First-principles data

When ordered NaAl0.5Ga0.5S1.5Te0.5 (#1) is calculated with LDA, the ΔE_f is -1.06 eV/atom.
When CdBa2B2O6 (#12) (+2% [010] uniaxial strain) is calculated with r2SCAN+rVV10, the mean atomic volume is 13.5 A^3/atom.
We ran PBEsol on Na2MgZrSe4 (sodium magnesium zirconium selenide) (#10) ((010) biaxial strain, ε = +1%) (remark: without LO-TO splitting) and found that its maximum zone-center phonon frequency (no LO-TO splitting) is 270 cm⁻¹.
When Zn3Be2SSe4 (#160) (at 4 GPa) is calculated with HSE06, the calculated E_g^dir is 3.186 eV.
When ordered AlP0.25As0.75 (#38) (at 6 GPa) is calculated with r²SCAN, the min. optical phonon freq. at Γ (imag. as negative) is 70.79 cm⁻¹, the orientation-averaged phonon thermal conductivity at 300 K is 60.53 W/m·K and the average lattice thermal conductivity of the isotopically pure crystal at 300 K is 60.53 W/m·K.
We ran HSE12 on TiPdIn intermetallic (#194) and found that its calculated band-gap energy is 0.00 eV.
We ran PET-MAD-S 1.6 (machine-learned potential) on TaNb3V (Cm) and found that its mean atomic volume is 17.3 A^3/atom.
We ran LDA on In4GaP4Bi (#44) and found that its calculated band-gap energy is 0.00 eV.
When LaPtSn (P-6m2) (-3.6% biaxial strain in the (11-20) plane, other dimensions held) is calculated with PET-MAD-S 1.6 (machine-learned potential), the min. optical phonon freq. at Γ (imag. as negative) is 61.53 cm⁻¹.
When SrLa2SnO6 (strontium lanthanum tin oxide) (#148) (uniaxial ε_[11-20] = -4.5%, ε_⊥ = 0) is calculated with r²SCAN, the average distance from each atom to its closest neighbor is 2.134 angstrom, the distance from strontium to the closest atom in its first coordination shell is 2.373 angstrom and the d_max from Sr to its first coordination shell is 2.430 angstrom.
When Ba3Lu2O7 (barium lutetium oxide) (#139) (+2% (110) biaxial strain, out-of-plane dimension fixed) is calculated with PBEsol, the calculated band-gap energy is 0.00 eV.
We ran PBEsol on CaSe3 (Pc) and found that its min. optical phonon freq. at Γ (imag. as negative) is 44.61 cm⁻¹.
When Cu2SiS3 (#44) is calculated with MACE-MPA-0 (machine-learned potential), the bulk modulus K is 78 GPa.
We ran SevenNet-0 (machine-learned potential) on La2Ni8PtSi (Immm) (remark: without LO-TO splitting) and found that its maximum zone-center phonon frequency (no LO-TO splitting) is 327 cm⁻¹.
When YScCu2Ga2 intermetallic (#164) (at 9 GPa) is calculated with vdW-DF-cx, the mean atomic volume is 16.2 A^3/atom.
We ran PET-OMat-S (machine-learned potential) on FeSi-type RuGe and found that its mean atomic volume is 14.6 A^3/atom.